PET-MAD-S 1.6 (machine-learned potential) predicts that trigonal VW3Si2C6 (P3m1, No. 156) (at p = 2.5 GPa) (remark: without LO-TO splitting) has a highest phonon wavenumber at q = 0 (without LO–TO splitting) of 812 1/cm.
PBEsol gives orthorhombic NbVP2 (Pmc21, No. 26) (remark: without LO-TO splitting) a highest phonon wavenumber at q = 0 (without LO–TO splitting) of 413 1/cm.
MACE-MPA-0 (machine-learned potential) predicts that orthorhombic Sn2PtCdO6 (Cmmm, No. 65) (remark: without LO-TO splitting) has a highest phonon wavenumber at q = 0 (without LO–TO splitting) of 628 1/cm.
PET-OMat-S (machine-learned potential) gives cubic ZnCuNiMg (F-43m, No. 216) (remark: without LO-TO splitting) a highest phonon wavenumber at q = 0 (without LO–TO splitting) of 300 1/cm.